Calculated properties

KMg4PAs2 [P4/mmm], at 3 GPa / r2SCAN meta-GGA / hole conductivity effective mass (directional harmonic mean): 0.587 m_e
Zr₂W₃TiC₆ [P4mm, no. 99] / PET-OMat-S (machine-learned potential) / Hill-averaged shear modulus GH: 158.0 GPa / E_VRH: 398.7 GPa / elastic stiffness constant C11: 473.4 GPa / elastic stiffness constant C12: 221.1 GPa / elastic stiffness constant C13: 126.6 GPa / elastic stiffness constant C33: 614.7 GPa
Ge₄H₈N₂S₂ [C2/c, no. 15] / r2SCAN+rVV10+SOC / hole conductivity effective mass (directional harmonic mean): 2.566 m_e
NbWCN [P3m1, no. 156], pressure: 9 GPa / r2SCAN meta-GGA / a: 3.023 Å / length of lattice vector c: 10.65 Å / volumetric mass density: 11.93 g/cm³ / mean nearest-neighbor separation: 2.158 Å / minimum distance from C to its nearest neighbors: 2.082 Å / largest C–ligand distance in the first coordination shell: 2.283 Å
RbMgBiCl₆ [P312, no. 149], pressure: 4.5 GPa / SCAN / cell volume per atom: 26.4 Å³ per atom
MgZnS₂ [Pmc2₁, no. 26], [010] axis strained uniaxially by -2.4% / HSE06 hybrid DFT / calculated minimum direct band gap: 3.779 eV / hole conductivity effective mass (directional harmonic mean): 0.656 m_e / strain energy: 2.908 meV per atom / stress along the uniaxial loading direction (positive for tension): -1.713 GPa
ZnHfO₃ [R-3, no. 148], pressure: 6 GPa / r2SCAN meta-GGA / cell volume per atom: 11.1 Å³ per atom
CuNi₅Zn₂ [I4/mmm, no. 139] / HSEsol / calculated E_gap: 0.00 eV
NiGeO₃ [R-3, no. 148], R-3 configuration, 62% heteroatomic pairs / Hartree-Fock (remark: not the ground state; doubtful: it includes the strain energy of another functional's geometry) / relative energy taking the R-3 atomic ordering with 25% unlike-species pairs as zero: 228.1 meV per atom
W₄Ru₃Co [I4/mmm, no. 139] / SevenNet-0 (machine-learned potential) (remark: without LO-TO splitting) / maximum zone-center phonon frequency (no LO-TO splitting): 237 cm⁻¹
CH₄N₂O [P2₁2₁2, no. 18] / RS-DDH / calculated E_gap: 8.95 eV
C18H12AgS12 [P-1] / HSE06+D3(BJ) / electronic density of states near the Fermi level (within about 0.4 eV): 0.108 states/eV per atom / Hill-averaged shear modulus GH: 9.32 GPa / E_VRH: 23.49 GPa / VRH Poisson's ratio: 0.260